An inhibitor layer of pentanenitrile (bound by BuCN + H* → C5H10N*) on OH-terminated amorphous Al2O3 (7.2 OH nm⁻²) (1.11 nm² cell) was studied in optB88-vdW//r2SCAN+rVV10 (remark: r2SCAN+rVV10 missed its lab check on layers' densities and losses; one patch of a glass that a learned potential made; sensitive to the site; the slab has a lower form; this layer may not form), where its reaction energy per added molecule (from 0 to 0.9 per nm²) equals -1.16 eV, its reaction energy per added molecule (from 0.9 to 1.8 per nm²) equals -1.33 eV, its reaction energy per added molecule (from 1.8 to 2.7 per nm²) equals -1.03 eV, its reaction energy per added molecule (from 2.7 to 3.6 per nm²) equals -1.44 eV, its reaction energy per added molecule (from 3.6 to 4.5 per nm²) equals -0.91 eV and its reaction energy per added molecule (from 4.5 to 5.4 per nm²) equals -0.33 eV.
An inhibitor layer of butylamine (bound by BuNH2 + OH* → C4H10N* + H2O) on amorphous SiO2 with 4.1 OH per nm² (1.45 nm² cell) was studied in rev-vdW-DF2//r2SCAN+rVV10 (remark: r2SCAN+rVV10 missed its lab check on layers' densities and losses; one patch of a glass that a learned potential made; the slab has a lower form; this layer may not form), where its reaction energy per added molecule (from 0 to 0.7 per nm²) equals -0.01 eV, its reaction energy per added molecule (from 0.7 to 1.4 per nm²) equals 0.17 eV, its reaction energy per added molecule (from 1.4 to 2.1 per nm²) equals 0.16 eV and its reaction energy per added molecule (from 2.1 to 2.8 per nm²) equals 0.16 eV.
An ordered monolayer of the thiol C6H5F9S (R-SH → RS* + ½ H2, R = 1H,1H,2H,2H-perfluorohexyl) on clean W(110) single-crystal surface was studied in rev-vdW-DF2 (remark: not checked against measurements; a small difference, which magnifies errors), where its reaction energy per added molecule (on going from 2.36 to 2.83 per nm², negative if favourable) equals -2.8 eV and its reaction energy per added molecule (on going from 2.83 to 3.54 per nm², negative if favourable) equals -2.4 eV.
Within r2SCAN+rVV10, an inhibitor layer of methanesulfonic acid (bound by MeSO3H → CH3SO3* + ½ H2) on bare TiN(100) (1.78 nm² cell) (remark: this method missed its lab check on layers' densities and losses) is found to have a reaction energy per added molecule (from 3.9 to 4.5 per nm²) of -2.84 eV, a reaction energy per added molecule (from 4.5 to 5 per nm²) of -2.83 eV and a reaction energy per added molecule (from 5 to 5.6 per nm²) of -2.88 eV.
An inhibitor layer of butanethiol (bound by BuSH → C4H9S* + ½ H2) on clean (110) facet of Cu (1.08 nm² cell) was studied in RPBE//r2SCAN+rVV10 (remark: r2SCAN+rVV10 missed its lab check on layers' densities and losses), where its reaction energy per added molecule (from 0 to 0.9 per nm²) equals -0.55 eV, its reaction energy per added molecule (from 0.9 to 1.9 per nm²) equals -0.44 eV, its reaction energy per added molecule (from 1.9 to 2.8 per nm²) equals -0.46 eV, its reaction energy per added molecule (from 2.8 to 3.7 per nm²) equals -0.42 eV, its reaction energy per added molecule (from 3.7 to 4.6 per nm²) equals -0.55 eV and its reaction energy per added molecule (from 4.6 to 5.6 per nm²) equals 0.93 eV.
An ordered monolayer of the thiol C12H23F3S (R-SH → RS* + H*, R = 12,12,12-trifluorododecyl, H* on a surface anion) on bare (-111) surface of the monoclinic polymorph of HfO2 was studied in r2SCAN+rVV10 on rev-vdW-DF2 geometries (remark: not checked against measurements; a small difference, which magnifies errors; at one density or more, protons moved, so the layer isn't quite the equation's product), where its reaction energy per added molecule (on going from 2.29 to 4.58 per nm², negative if favourable) equals -1.4 eV.
Within rev-vdW-DF2, an ordered monolayer of the amine C18H39N (R-NH2 → RNH2*, R = octadecyl) on bare Cu2O(111) (remark: not checked against measurements; a non-stoichiometric surface may be more stable; a small difference, which magnifies errors; at one density or more, not every molecule is bonded to the surface; at one density or more, includes a rearrangement of the surface) is found to have a reaction energy per added molecule (on going from 3.23 to 4.84 per nm², negative if favourable) of -2.1 eV.
Within optB88-vdW on rev-vdW-DF2 geometries, an ordered monolayer of the phosphonic acid C10H6F17O3P (R-PO(OH)2 → RPO3* + H2, R = 1H,1H,2H,2H-perfluorodecyl) on clean Ru(0001) single-crystal surface (remark: not checked against measurements; a small difference, which magnifies errors) is found to have a reaction energy per added molecule (on going from 2.27 to 2.65 per nm², negative if favourable) of -4.4 eV and a reaction energy per added molecule (on going from 2.65 to 3.17 per nm², negative if favourable) of -3.7 eV.